Computed values

- CO on unpassivated IrO2(110), undissociated, 0.83 molecules/nm²: r²SCAN+rVV10 (remark: the thin slab distorts) net Bader charge of the adsorbate -0.01 e, adsorbate-induced work-function shift, Δφ 0.01 eV
- the aqueous cleavage of the Si-Si bond of SiH2(OH)-SiH3 (a cluster model of silicon) by HF with H3O⁺, 3 further explicit waters, etchant at 1 mol/L, its parts already together, an alternative to the lowest path found, associative path: r²SCAN-D4/SMD//B3LYP-D4 (remark: this method missed its lab check) Δ‡G at 25 °C (greatest increase from the reactants or any preceding local minimum) 102.4 kJ mol⁻¹
- clean 4H-SiC(11-20) after uptake of 7.5 HBr/nm², in-plane supercell area: 1.07 nm2: RPBE//r²SCAN+rVV10 (remark: r2SCAN+rVV10 missed its lab check on level shifts) modification-induced vacuum level shift, measured against the potential deep inside the slab 0.32 eV
- OH-terminated amorphous HfO2 (6.7 OH nm⁻²), surface O atom (bonded to 2 Hf; accepting an H bond from N; 1.3 Å below the adsorbate-free surface's top heavy atom) beside reacted Al(NMe2)3 (turned into C6H19AlN3 (with H from the slab, on Hf and O)), coverage 0.84 × 10¹⁴ cm⁻²: PBEsol ΔSCF on r²SCAN+rVV10 geometries (remark: its lab check passed, but had no case like this; one small patch, and a learned potential made the glass; other products may be lower) EB(O 1s) (adsorbate-free surface E_vac = 0, calibrated to one experimental line) 534.45 eV, O 1s BE shift from the substrate signal -0.06 eV
- a-InGaO (In:Ga = 1:2), H atom (of a hydroxyl; nearest O at 0.984 and 1.72 Å; its O has Ga at 1.94 Å (which has 4 O), In at 2.13 Å (6 O)) at interstitial H (charge -1; as a hydroxyl; nearest metals Ga at 2.5 Å, In at 2.6 Å, Ga at 2.8 Å, In at 2.9 Å and Ga at 2.9 Å): HSE06 on r²SCAN geometries (remark: such values missed their lab check, which had only other elements; a learned potential made the glass; metals trap two of the electrons, and in HSE06 such forms are almost never as stable as charge +1; includes a lasting rearrangement of the glass) nuclear quadrupole coupling constant C_Q of ²H 0.231 MHz, η (EFG) 0.10
- cadmium(II) selenide (CdSe) in No. 186, wurtzite phase: PBEsol lattice parameter a 4.302 Å, unit cell dimension c 7.023 Å
- gas-phase dissociation GaMe(NHtBu) → Ga(NHtBu) + CH3: CCSD(T)//ωB97X-D3(BJ) (remark: not checked against measurements) bond strength (BDE, 0 K) 1.09 eV
- ZnTe in F-43m, P on Te's site next to a vacancy of Te, charge +1, Cs symmetry, local vibrational mode: the 2nd highest of 4: HSE06 at r²SCAN's lattice harmonic mode frequency ω (64-site supercell, Brillouin zone sampled at one point) 356 cm^-1
- the reactant complex of the gas-phase protolysis Al(CH3)2Cl + CH3C(O)OH → Al(CH3C(O)O)(CH3)2 + HCl, singlet: ωB97M-V//ωB97X-D3(BJ) (remark: not checked against measurements) ΔH(298 K) relative to separated reactants -121.7 kJ mol⁻¹
- clean Si(001)-2×1, band of the symmetric stretch of H bonded to Ge and Si (one mode per cell) at the reacting site after the step Ge2H6(g) → Ge2H5* + H* (at neighbouring atoms of two dimers in one row (bare Si and bare Ge)), 2.4 nm² cell: r²SCAN+rVV10 (remark: the product may have lower forms) band position (harmonic approximation) 935 cm^-1, harmonic wavenumber ν̃ of the deuterated analogue (D instead of H) 666 cm^-1
- oxygen vacancy with incorporated nitrogen near the interface between amorphous Al2O3 and the amorphous InGaZnO4 beneath it, a-Al2O3 side of interface 1, d = 1.2 Å: HISS (remark: one site in one model; the passivant doesn't stay bonded at the defect; includes a wider rearrangement of the stack; an unsure charge correction; the same calculation in HSE06 missed its lab check) (+5/+3) charge transition level above the VBM of amorphous InGaZnO4 1.58 eV
- rutile MgF2 in P42/mnm, Se on F's site: r2SCAN minimum Se–F interatomic distance in charge state +2 1.98 Å, Δr(Se) from the lattice site, q = +2 1.44 Å, minimum Se–F interatomic distance in charge state +1 2.45 Å, Δr(Se) from the lattice site, q = +1 0.67 Å, minimum Se–Mg interatomic distance in charge state -1 2.34 Å, Δr(Se) from the lattice site, q = -1 0.70 Å